Simulation summary

PW6B95-D3(BJ)//ωB97X-D3(BJ) run on product complex for the gas-phase ligand-exchange reaction PtF6 + AlH3 → PtHF5 + AlH2F, multiplicity = 3 (remark: not checked against measurements; strong spin-orbit coupling is left out) finished: enthalpy minus the summed enthalpies of the isolated reactants, all at 298 K = -682.0 kJ mol⁻¹
DFT-HSE06 run on N on O's site in amorphous In-Ga oxide (In:Ga = 1:1), at an O site originally bonded to Ga at 1.88 Å, Ga at 1.93 Å, In at 2.17 Å (remark: a learned potential made the glass; not checked against measurements, and a related check on crystals missed; a single hole may be bound too weakly; one site in one model) finished: (+/0) thermodynamic transition level below the conduction band edge = 0.37 eV, (0/-) thermodynamic transition level below the conduction band edge = 0.84 eV, (+/0) thermodynamic transition level above the valence band edge = 2.46 eV, (0/-) thermodynamic transition level above the valence band edge = 2.00 eV
harmonic transition-state theory on RPBE//rev-vdW-DF2 run on the reaction HN(CH3)2* → CH3NHCH2* + H* on Si-terminated MnP-type RhSi(011) (axes b < a < c) finished: base-10 logarithm of the forward reaction rate constant in s⁻¹ at 200 °C = -2.9, base-10 logarithm of the forward reaction rate constant in s⁻¹ at 300 °C = -0.3, base-10 logarithm of the forward reaction rate constant in s⁻¹ at 400 °C = 1.6, base-10 logarithm of the per-site reverse rate constant in s⁻¹ at 300 °C and unit coverages = 5.5, log10 of the reaction probability per incident gas molecule at 300 °C = -10.9
DFT-HSE06 run on V_O near the a-Hf0.5Zr0.5O2/a-SiO2 interface, site in the amorphous Hf0.5Zr0.5O2 film, 0.3 Å off interface 1, bonds to 1 silicon and 1 zirconium (remark: one site in one model; a metastable level; a lower structure may be missing; this method missed its lab check) finished: (+2/+1) charge transition level above the a-Hf0.5Zr0.5O2 VBM = 4.09 eV, depth of the (+2/+1) defect level below the conduction band edge of amorphous Hf0.5Zr0.5O2 = 1.22 eV, (+2/+1) charge transition level above the a-SiO2 VBM = 4.87 eV, depth of the (+2/+1) defect level below the conduction band edge of amorphous SiO2 = 2.60 eV
rev-vdW-DF2 run on Si-precovered (12.8 adatoms/nm²) mixed Co/Si termination of CoSi(100) with one H adatom added, supercell area of 1.56 nm² finished: minimum adsorbate–surface H–Si distance = 1.50 Å
HSE06-D3(BJ)//r2SCAN+rVV10 run on HfF4(100), ligand transfer F* + AlCl(CH3)2 → Cl* + AlF(CH3)2, which hands Cl to a top Hf atom (originally bonded to 6 F), 1.52 nm² cell (remark: not checked against measurements) finished: E_ads of the reactant prior to reaction (more negative = stronger binding) = -1.74 eV, ΔE (separated reactants → separated products) = 0.00 eV, reaction energy from the separated reactants to the adsorbed products, before desorption = -1.69 eV, E_des of the gaseous product = 1.69 eV
LC-ωPBE-D3(BJ)/SMD//B3LYP-D4 run on combined attack of HF and H3O⁺ in water that cleaves the Hf–N bond of the oxidized hafnium nitride surface model Hf(OH)3-NH2, microsolvated by 3 additional H2O, c(preassociated etchant) = 1 mol/L, entering ligand first adds to the metal center (remark: this method missed its lab check; the metal has fewer neighbors than in many solids, so may react far more easily than its film; the metal may hold too few waters; ωB97M-V's barriers on metals are below measured ones) finished: Gibbs free energy barrier at 25 °C (largest rise from the reactants or any preceding minimum) = 57.5 kJ mol⁻¹, log₁₀(k_TST/s⁻¹) per bond (25 °C, [preassociated etchant] = 1 M) = 2.7
DFT-PBEsol run on Bi7Cu4S12 in C2/m, structure optimized with r2SCAN, axes chosen so that a > c > b finished: mean Fermi velocity vF = 4.86 ×10⁵ m/s
DFT-HSE06 run on interstitial H in amorphous In-Ga-Zn oxide (In:Ga:Zn = 1:1:2), mean over 3 sites with 3 Zn around the hydroxyl's O (remark: a learned potential made the glass; not checked against measurements) finished: minimum activation energy for a single proton jump to another O, charge state +1 = 0.65 eV
PBEsol + Boltzmann transport with a constant mean free path run on Rb3Cu8S6 in C2/m, structure optimized with r2SCAN, axes chosen so that a > c > b (remark: not checked against measurements) finished: three-axis-averaged transverse orbital Δρ/ρ(0) at Bℓ = 100 T nm (ℓ the mean free path) = 1.9 %, three-axis-averaged transverse orbital Δρ/ρ(0) at Bℓ = 1000 T nm (ℓ the mean free path) = 48 %, relative resistivity change from orbital motion in a longitudinal magnetic field, averaged over three axes at Bℓ = 100 T nm = 1.5 %, relative resistivity change from orbital motion in a longitudinal magnetic field, averaged over three axes at Bℓ = 1000 T nm = 33 %
r2SCAN+rVV10 run on ScCp3 adsorbed on bare Cu(111), adsorbed as the whole molecule, 1.14 per square nanometre (remark: partly dissociated, with a bond stretched by over 18%) finished: surface distortion energy = 0.11 eV, adsorbate deformation energy = 1.59 eV, interaction energy between the deformed adsorbate and the deformed surface = -2.80 eV, nonlocal vdW term of the adsorption energy = -1.06 eV
r2SCAN+rVV10 run on SiH4 adsorption on clean P4_2/mnm TiO2(110), adsorbed as the whole molecule, 0.87 per square nanometre (remark: at best metastable, as a reacted form is lower in r2SCAN+rVV10) finished: surface distortion energy = 0.03 eV, adsorbate deformation energy = 0.01 eV, interaction energy between the deformed adsorbate and the deformed surface = -0.52 eV, nonlocal vdW term of the adsorption energy = -0.21 eV, zero-point energy change upon adsorption (ΔZPE) = 0.06 eV, top harmonic vibrational wavenumber of the adsorbate = 2288 cm⁻¹
harmonic transition-state theory on rev-vdW-DF2 run on CH2OH(ads) → HCHO(ads) + H(ads) on CoSi2(110) with mixed Co/Si termination (remark: this method missed its lab check on barriers) finished: base-10 logarithm of the forward reaction rate constant in s⁻¹ at 200 °C = 10.7, base-10 logarithm of the forward reaction rate constant in s⁻¹ at 300 °C = 11.1, base-10 logarithm of the forward reaction rate constant in s⁻¹ at 400 °C = 11.4, base-10 logarithm of the per-site reverse rate constant in s⁻¹ at 300 °C and unit coverages = 4.1
DFT-r2SCAN run on Nb vacancy on Al/Nb-terminated D022 Al3Nb(112), bulk-terminated surface (remark: not checked against measurements; a lower path may exist; uses lower magnetic states in which it wasn't relaxed) finished: absolute value of the imaginary vibrational frequency at the transition state, along [11-1] = 1.9 THz
transition-state theory on HSE06-D3(BJ)//r2SCAN+rVV10 run on Mo native oxide, modeled as a-MoO3 with 4.1 OH/nm², acetic acid adsorbed, 1.46 nm² slab cell, gas phase at 10 Pa (remark: not checked against measurements; one patch of a glass that a learned potential made) finished: lg θeq for molecular adsorption at 250 °C, with no reactions considered = -5.1
r2SCAN+rVV10 run on Sc-doped wurtzite AlN with Sc on 25% of cation sites, confined to alternate (0001) planes, Al36Sc12N48 supercell, zero stress finished: average Born dynamical charge of Al transverse to the c axis = 2.60 e, Z*33(Al), mean, with axis 3 along c = 2.73 e, average Born dynamical charge of Sc transverse to the c axis = 3.09 e, Z*33(Sc), mean, with axis 3 along c = 3.09 e, average Born dynamical charge of N transverse to the c axis = -2.72 e, Z*33(N), mean, with axis 3 along c = -2.82 e
PBE0-D3(BJ)//ωB97X-D3(BJ) run on RhF(OH)⁺ + F + 2e⁻ channel in electron ionization of gaseous RhF2(OH) (remark: not checked against measurements) finished: thermochemical threshold Eth(0 K) = 12.78 eV
HSE06 ΔSCF on r2SCAN geometries run on InGaZnO4 in P2/m, antisite gallium on the zinc sublattice neighboring an oxygen self-interstitial, Ga and Zn ordered in rows, charge -1, on the O site with 2 Ga at 1.89 to 1.90 Å and 2 Zn at 1.99 to 2.34 Å, atom: O with 2 Ga at 1.79 to 1.82 Å and 1 Zn at 1.99 Å, part of the defect (remark: such values missed their lab check) finished: ΔEB(O 1s) relative to the perfect-crystal O site average = -1.82 eV
DFT-r2SCAN run on an O vacancy with added F near the interface of amorphous HfO2 on amorphous InGaZn4O7, 1.8 Å into the amorphous HfO2 from interface 1 (remark: one site in one model; shallow levels aren't counted) finished: Fermi-level-independent charge state in the band gap of amorphous InGaZn4O7 = 1 e
HSE06 on r2SCAN geometries run on amorphous-phase In2O3, O atom (bonded to 4 In; 2.68 Å from the defect) at an O vacancy holding two H (charge 0; as two H on metals; the missing O was bonded to 4 In; nearest metals In at 2.0 Å, In at 2.2 Å, In at 2.3 Å, In at 2.6 Å and In at 3.7 Å) (remark: such values missed their lab check; a learned potential made the glass) finished: C_Q(¹⁷O) = 3.45 MHz
RPBE ΔSCF on r2SCAN+rVV10 geometries run on clean Rh(111) surface, surface Rh atom (bonded to 9 Rh, and to F of the adsorbate; level with the adsorbate-free surface's top heavy atom; one of 3 alike) beside adsorbed atomic F, surface concentration Γ = 1.01 nm⁻² (remark: its lab check passed, but had no case like this) finished: Rh 3d5/2 binding energy (referenced to the Fermi level, calibrated to one measured line) = 306.83 eV, Rh 3d5/2 core-level shift with respect to the substrate line = -0.39 eV
ωB97M-V//ωB97X-D3(BJ) run on reaction HfCl4(thf)(g) + e⁻ → HfCl3(thf)(g) + Cl⁻(g), thf: tetrahydrofuran (remark: not checked against measurements) finished: thermochemical threshold Eth(0 K) = 1.59 eV
CCSD(T)//ωB97X-D3(BJ) run on homogeneous gas-phase protolytic reaction between Al(CH3)2Cl and N2H4 producing Al(NH2NH)(CH3)Cl and CH4 finished: molar reaction enthalpy ΔrH at T = 298 K = -106.8 kJ mol⁻¹
B2GP-PLYP-D3(BJ)//ωB97X-D3(BJ) run on Cl⁻ production by DEA to gas-phase TaClBr with TaBr as the neutral fragment (remark: not checked against measurements; includes a large, rough spin-orbit shift; a ground state's spin is unsure; spin-contaminated) finished: thermochemical threshold Eth(0 K) = 1.68 eV